Task: estimate the r²SCAN result for AgYLaMg [No. 99].
Answer: average DOS within approximately ±0.4 eV of the Fermi level 0.943 states/eV per atom

Q: What does N12 give for neutral V(In) in InLuBa2Se5 [No. 4] (36-atom cell)?
A: The net magnetic moment of the simulation cell (spin only) is 1.001 μ_B and the highest spin magnetic moment among all atomic sites is 0.299 μ_B.

Task: estimate the HSE06 result for Sn substituting for Zr in Zr3O [R-3c] (1 in 24).
Answer: average DOS within approximately ±0.4 eV of the Fermi level 0.388 states/eV per atom

Task: estimate the HSE12s result for a (10-11) film of Mg8Ag6Sn (about 13 Å thick (on the ordered crystal's own axes), with Li for the outermost Ag).
Answer: average DOS within approximately ±0.2 eV of the Fermi level 0.354 states/eV per atom

Q: What does r2SCAN0 give for Cr(V) in tetragonal scheelite VBiO4 (1 in 4)?
A: The net magnetic moment of the simulation cell (spin only) is 1 μ_B and the highest spin magnetic moment among all atomic sites is 0.874 μ_B.

Q: What does PBEsol give for the (010) surface plane of Sc3P [No. 62] (12.4 Å film)?
A: The WF is 3.3 eV.

Task: estimate the PBEsol result for P(Te) in Ag2TeI4 [No. 87] (1 in 4).
Answer: net magnetic moment of the simulation cell (spin only) 0.998 μ_B and highest spin magnetic moment among all atomic sites 0.343 μ_B

Q: What does PBEsol give for AuCu2InS4 [I-42m] (remark: doubtful: the average over energy may be far from the value at the Fermi level itself, and can even change the other way)?
A: The average DOS within approximately ±0.4 eV of the Fermi level is 0.553 states/eV per atom.

In the lab, Pt (Fm-3m) shows a work function of 5.84 eV (single crystal, (110) face, field emission).
Q: What does PBEsol give for the (110) surface of Pt [I4/mmm] (16.6 Å film)?
A: The WF is 5.7 eV.

Q: What does DD-r2SCANH give for neutral V(Se) (site 2 of 2) in Cd4Se3Te [No. 38] (32-atom cell)?
A: The theoretical largest gap near EF is 1.966 eV and the theoretical energy gap between occupied and unoccupied states is 1.966 eV.

Q: What does HSE06 give for Sc2PBi [No. 160]?
A: The average DOS within approximately ±0.2 eV of the Fermi level is 0.568 states/eV per atom and the average vF is 4.419 10⁵ m/s.

Q: What does SG4 give for the (10-10) surface plane of Zn6Y2Ge3 [No. 189] (19.4 Å film)?
A: The WF is 3.7 eV.

Task: estimate the optPBE-vdW result for V substituting for Ga in Ti2GaC MAX phase [P63/mmc] (1 in 8) (remark: doubtful: it includes the strain energy of another functional's geometry).
Answer: ΔE_sub 2.2 eV

Task: estimate the MACE-MPA-0 (machine-learned potential) result for neutral O(i) in AlRh2Mg [No. 225] (32-atom cell, from the pure elements).
Answer: E_f 0.5 eV

Q: What does PBEsol give for Al3CoRhRu [No. 156]?
A: The elastic constant C33 is 388.5 GPa, the elastic constant C44 is 119.7 GPa, the ν_VRH is 0.251, the isotropic aggregate VP is 7.031 km s⁻¹, the vt (polycrystal) is 4.054 km s⁻¹ and the θD from elastic constants is 576.7 K.

Q: What does PBEsol+DMFT give for Ni(Pt) (site 3 of 5) in Pt5Co [No. 38] (1 in 30)?
A: The largest paramagnetic-state d-shell local moment at long times is 1.743 μ_B and the largest equal-time local magnetic moment of any d shell is 1.980 μ_B.

Q: What does HSE06 give for Ru5CrSi4 [No. 123] (remark: not the ground state; doubtful)?
A: The spin polarisation in the vicinity of the Fermi level is 28.29 %.

Q: What does PET-OMat-S (machine-learned potential) give for Zn4Ca4AsP3H4 [No. 8]?
A: The ΔEf is -0.7 eV atom⁻¹.

Task: estimate the r²SCAN result for NiRu4Zr5 [No. 123].
Answer: average DOS within approximately ±0.2 eV of the Fermi level 0.583 states/eV per atom

Task: estimate the r²SCAN result for a neutral Mo vacancy (next to 4 Mo and 4 V) in V2Mo3 [R-3m] (35-atom cell, Mo-rich).
Answer: E_f 3.9 eV

Q: What does LDA give for a thin (001)-oriented layer of Sn2Cu (about 12 Å thick, with Sb for the outermost Sn) (remark: doubtful)?
A: The average DOS within approximately ±0.2 eV of the Fermi level is 0.285 states/eV per atom.

Q: What does PBEsol give for the (110) surface plane of CsPSSe2 [No. 71] (22.7 Å film)?
A: The IP is 4.8 eV.

Task: estimate the WC result for the (101) surface of HfPd4Zn5 [P4/mmm] (6.0 Å film).
Answer: average DOS within approximately ±0.2 eV of the Fermi level 0.531 states/eV per atom

Task: estimate the PBEsol+DMFT result for Zn8Pt2Mn [No. 71] (remark: not the ground state).
Answer: largest paramagnetic-state d-shell local moment at long times 2.791 μ_B and largest equal-time local magnetic moment of any d shell 3.063 μ_B